Calculated properties

Pb2SnI6 (C2/m)
functional: rVV10
volume: 43 Å³/atom

CSi3Sn2 (Imm2), -1.5% biaxial strain in the (100) plane
functional: PET-OMAD-S (machine-learned potential)
remark: without LO-TO splitting
maximum zone-center phonon frequency (no LO-TO splitting): 550 cm-1

ordered Mg0.4Zn0.6S0.6Se0.4 (R3m)
functional: DFT (PBEsol)
remark: without LO-TO splitting
maximum zone-center phonon frequency (no LO-TO splitting): 384 cm-1

ordered Sn0.25Si0.75 (P-3m1), at 3 GPa
functional: DFT (PBEsol)
softest optical mode frequency at q = 0 (negative if unstable): 45.52 cm-1
directionally averaged lattice thermal conductivity κ_L at 300 K: 33.38 W/mK
lattice thermal conductivity perpendicular to the c axis at 300 K: 39.20 W/mK
κ_L along the c axis at 300 K: 21.73 W/mK
orientation-averaged phonon thermal conductivity at 300 K for isotopically pure material: 36.22 W/mK